DFT results

Q: What does transition-state theory on HSE06-D3(BJ)//r2SCAN+rVV10 give for the reaction Ru(tmm)(CO)3 → Ru(tmm)(CO)2* + CO (Ru(tmm)(CO)3 = tricarbonyl(trimethylenemethane)ruthenium) at a full inhibitor layer of bis(dimethylamino)dimethylsilane (bound by SiMe2(NMe2)2 + H* → SiC4H12N* + C2H7N; 1.4 per nm²) on Cu<sub>2</sub>O(100) slab with 5.6 bridge-bonded OH per nm² (native Cu oxide model) (A = 1.43 nm², P = 10 Pa) (remark: not checked against measurements; with estimated vibrations)?
A: The log10 of the net rate per site in s⁻¹, ignoring competing reactions (150 °C) is -18.0, the log10 of the net rate per site in s⁻¹, ignoring competing reactions (250 °C) is -14.8 and the log10 of the net rate per site in s⁻¹, ignoring competing reactions (350 °C) is -12.6.